the reaction CHC(O)O* → CC(O)O* + H* on Mo(321)
functional: rev-vdW-DF2
remark: not checked against measurements
energy change of the surface reaction, each species adsorbed on its own: -0.53 eV